Computed values

r2SCAN+rVV10 gives Tm-doped monoclinic Hf$_{0.5}$Zr$_{0.5}$O$_2$ (P21/c) with Tm on 18.8% of cation sites and charge-compensating vacancies on 4.69% of O sites (0 GPa, Hf$_{13}$Zr$_{13}$Tm$_6$O$_{61}$ quasirandom supercell, single configuration) an effective CN of Tm of 6.5, a mean Tm bond length of 2.256 angstrom, an effective CN of Hf of 6.6, a mean Hf bond length of 2.124 angstrom, an effective CN of Zr of 6.2 and a mean Zr bond length of 2.121 angstrom. optB88-vdW//rev-vdW-DF2 predicts that Ti(CH3CH(CH3)O)4 adsorbed on Si-terminated C54-TiSi2(111) precovered with 8.8 Si per nm² (1.82 nm² cell) (remark: the same calculation in rev-vdW-DF2 missed its lab check on clean surfaces; the search may have missed a lower arrangement of the layer; it binds differently on the clean surface) has an adsorption energy difference from the bare surface (positive if weaker) of 0.11 eV. transition-state theory with Eckart tunneling on r2SCAN-D4//ωB97X-D3(BJ) predicts that the gas-phase abstraction Nb((CH3)3CN)(N(CH3)2)3 + H → Nb(CH3C(CH2)(CH3)N)(N(CH3)2)3 + H2 (remark: not checked against measurements) has a common logarithm of the high-pressure limiting rate coefficient in cm³ molecule⁻¹ s⁻¹ at 100 °C of -11.5, a common logarithm of the high-pressure limiting rate coefficient in cm³ molecule⁻¹ s⁻¹ at 200 °C of -11.3, a common logarithm of the high-pressure limiting rate coefficient in cm³ molecule⁻¹ s⁻¹ at 300 °C of -11.1 and a common logarithm of the high-pressure limiting rate coefficient in cm³ molecule⁻¹ s⁻¹ at 400 °C of -10.9. ωB97M-V//ωB97X-D3(BJ) gives the gas-phase dissociation In(SiMe3)Cl2⁺ → In(SiMe3)Cl + Cl⁺ (remark: not checked against measurements) an E$_{diss}$ at 0 K of 8.31 eV.